ωB97M-V//ωB97X-D3(BJ) run on the gas-phase dissociation YHEt2 → YEt2 + H (remark: not checked against measurements) finished: bond dissociation energy at 0 K = 3.23 eV
r²SCAN-D4//ωB97X-D3(BJ) run on the gas-phase dissociation SiF3 → SiF2 + F (remark: not checked against measurements) finished: bond dissociation energy at 0 K = 4.78 eV
PBE0-D3(BJ)//ωB97X-D3(BJ) run on gas-phase dissociation RhCp(C2Me2) → RhCp + MeC≡CMe, C2Me2: 2-butyne (remark: not checked against measurements) finished: bond dissociation energy at 0 K = 2.59 eV
ωB97M-V//ωB97X-D3(BJ) run on unimolecular gas-phase decomposition of GeH(GeH3) to GeH + GeH3 (remark: not checked against measurements) finished: bond dissociation energy at 0 K = 2.27 eV
B2GP-PLYP-D3(BJ)//ωB97X-D3(BJ) run on gas-phase dissociation Mo(EtCp)(NO) → Mo(NO) + EtCp (remark: not checked against measurements; a ground state's spin is unsure; spin-contaminated) finished: bond dissociation energy at 0 K = 3.86 eV
r²SCAN-D4//ωB97X-D3(BJ) run on gas-phase dissociation EtSH → CH3CHSH + H, parent molecule: ethanethiol (remark: not checked against measurements) finished: bond dissociation energy at 0 K = 3.71 eV
PBE0-D3(BJ)//ωB97X-D3(BJ) run on the gas-phase dissociation Hf(OMe) → Hf + OCH3 (remark: not checked against measurements; an atom's spin-orbit lowering may be too small) finished: bond dissociation energy at 0 K = 5.08 eV
r²SCAN-D4//ωB97X-D3(BJ) run on dissociation of InH2F into InH2 and F in the gas phase (remark: not checked against measurements) finished: bond dissociation energy at 0 K = 5.05 eV
CCSD(T)//ωB97X-D3(BJ) run on gas-phase dissociation SbMe2(NHMe) → SbMe2 + NHMe (remark: not checked against measurements) finished: bond dissociation energy at 0 K = 2.54 eV
r²SCAN-D4//ωB97X-D3(BJ) run on dissociation of IrI(CO)3 into Ir(CO)3 and I in the gas phase (remark: not checked against measurements) finished: bond dissociation energy at 0 K = 2.91 eV
B2GP-PLYP-D3(BJ)//ωB97X-D3(BJ) run on unimolecular gas-phase decomposition of SiF2(NCO) to SiF2 + NCO (remark: not checked against measurements) finished: bond dissociation energy at 0 K = 3.13 eV
PBE0-D3(BJ)//ωB97X-D3(BJ) run on unimolecular gas-phase decomposition of SnH2(PH3) to SnH2 + PH3 (remark: not checked against measurements) finished: bond dissociation energy at 0 K = 0.72 eV
CCSD(T)//ωB97X-D3(BJ) run on dissociation of SiH(NSi2H6) into Si(NSi2H6) and H in the gas phase (remark: not checked against measurements) finished: bond dissociation energy at 0 K = 3.20 eV
ωB97M-V//ωB97X-D3(BJ) run on gas-phase dissociation Et2S2 → CH3CH2SSCH2CH2 + H, parent molecule: diethyl disulfide (remark: not checked against measurements) finished: bond dissociation energy at 0 K = 4.26 eV
PBE0-D3(BJ)//ωB97X-D3(BJ) run on dissociation of CHClBrI into CHBrI and Cl in the gas phase (remark: not checked against measurements) finished: bond dissociation energy at 0 K = 3.09 eV
ωB97M-V//ωB97X-D3(BJ) run on the gas-phase dissociation HfCl4(PH3) → HfCl3(PH3) + Cl (remark: not checked against measurements) finished: bond dissociation energy at 0 K = 5.09 eV
ωB97M-V//ωB97X-D3(BJ) run on gas-phase dissociation IrCp(C4H6) → IrCp + 1,3-C4H6, ligand: butadiene (remark: not checked against measurements) finished: bond dissociation energy at 0 K = 4.64 eV
r²SCAN-D4//ωB97X-D3(BJ) run on gas-phase dissociation HfCp(OMe) → Hf(OMe) + Cp (remark: not checked against measurements) finished: bond dissociation energy at 0 K = 4.29 eV
r²SCAN-D4//ωB97X-D3(BJ) run on gas-phase dissociation TiCl3(SMe) → TiCl2(SMe) + Cl (remark: not checked against measurements) finished: bond dissociation energy at 0 K = 4.32 eV
PBE0-D3(BJ)//ωB97X-D3(BJ) run on gas-phase dissociation Mo(NtBu)2H2 → Mo(NtBu)2H + H (remark: not checked against measurements) finished: bond dissociation energy at 0 K = 2.96 eV
B2GP-PLYP-D3(BJ)//ωB97X-D3(BJ) run on dissociation of TeI3 into TeI2 and I in the gas phase (remark: not checked against measurements) finished: bond dissociation energy at 0 K = 0.65 eV
PBE0-D3(BJ)//ωB97X-D3(BJ) run on gas-phase dissociation Si(nPr) → Si + nPr (remark: not checked against measurements) finished: bond dissociation energy at 0 K = 2.80 eV
ωB97M-V//ωB97X-D3(BJ) run on the gas-phase dissociation TaCl4(OAc) → TaCl4 + OAc (remark: not checked against measurements) finished: bond dissociation energy at 0 K = 4.32 eV
CCSD(T)//ωB97X-D3(BJ) run on dissociation of gaseous B(OH) into B and OH (remark: not checked against measurements) finished: bond dissociation energy at 0 K = 6.68 eV